| Crystal | System | Method | Remark | Result |
|---|---|---|---|---|
| Ga vacancy with added H near the interface of amorphous SiO2 on amorphous InGaZnO4 (model 2) | distance from interface 1 into the amorphous InGaZnO₄: 2.4 Å | DFT-HSE06 | one site in one model; the defect moves or rebonds away from this site; includes a wider rearrangement of the stack; this method missed its lab check | transition level above valence band of amorphous InGaZnO4 (+2/0) 1.57 eV |
| oxygen vacancy with incorporated hydrogen near the interface between amorphous Al₂O₃ and the amorphous InGaZnO₄ beneath it | distance from interface 1 into the amorphous Al₂O₃: 2.0 Å | TASK | one site in one model; one charge is only metastable; the passivant doesn't stay bonded at the defect; includes a wider rearrangement of the stack; its depth differs with its charge; the same calculation in HSE06 missed its lab check | transition level above valence band of amorphous InGaZnO4 (+3/+2) 4.26 eV |